DFT results

Os on Cu's site at the coherent twin boundary on (111) in Cu (copper) (space group Fm-3m, no. 225) was studied in r²SCAN, where its net atomic charge of Os from Bader analysis, site nearest the fault plane equals -0.41 e, its nearest-neighbor distance of Os on the site nearest the fault plane equals 2.554 Å, its Bader charge of Os far from the fault equals -0.42 e, its nearest-neighbor distance of Os far from the fault equals 2.555 Å and its ΔV_rel at a site remote from the fault plane equals 3.7 Å^3.